cubic perovskite rubidium manganese fluoride, biaxially strained by -1.5% in the (001) plane; PBE+U; net spin moment 0.00 Bohr magnetons per atom